Calculated properties

At the r²SCAN level, the (10-10) MgZn2-type ScFe2 surface shows an electron work function of 3.5 eV.

At the Boltzmann equation in r2SCAN+rVV10 level, CuCd2GaSe2S2 [Cm] (remark: without scattering by electrons) shows a ratio of largest to smallest principal lattice thermal conductivity at room temperature from the phonon Boltzmann equation at the r²SCAN level of 1.52, a worst-direction phonon thermal conductivity kph at room temperature (Boltzmann transport, r2SCAN) of 1.08 W m-1 K-1 and an orientation-averaged phonon thermal conductivity at room temperature from r²SCAN Boltzmann transport calculations of 1.34 W m-1 K-1.

At the r²SCAN level, MnFe8 [I4/mmm] shows a highest magnetic moment on any atom of 3.56 μB, a saturation magnetization of 1.84 T, a magnitude of the spin polarisation of the Fermi-level density of states of 54 % and an energy of the lowest non-ferromagnetic order relative to the ferromagnetic state of -14 meV per magnetic atom.

According to r²SCAN, ScZrNi2SnSb [R3m] has a K0 of 121 GPa.

According to r2SCAN+D4, CuAlGeS4 [I-4] has a V/N of 20 A^3/atom.

According to r²SCAN, the (1-10) SrCaPrSbO6 surface [P-1] has a surface formation energy of 1.1 J m-2.

According to r2SCAN with spin-orbit coupling, Y4Au3Ge [Amm2] has an average spin splitting at the Fermi level (r2SCAN) of 80 meV.

According to r2SCAN+U, hausmannite (Mn3O4) has a D_calc of 4.80 g/cm³ and a formation energy ΔEcp relative to the most competing phases of -57 meV per atom. In experiments on it, the density is 4.873 g/cm³ (hausmannite, 293 K, X-ray density).